DFT results

Calculations on Sr3CdC4N8 in R-3m with r²SCAN yield a density of 3.445 g/cc, a mean distance to the closest neighbouring atom of 1.558 Å, an a-axis length of 7.733 Å, a unit-cell parameter c of 14.95 Å, an average distance from Cd to its 6 nearest neighbors of 2.454 Å and an average distance from Sr to its 6 nearest neighbors of 2.605 Å.

Calculations on Ti3Ru2PtFe3Al3 in Imm2 with HSEsol yield a mean density of states in a window of roughly ±0.4 eV centred on E$_{F}$ of 0.462 states/eV per atom.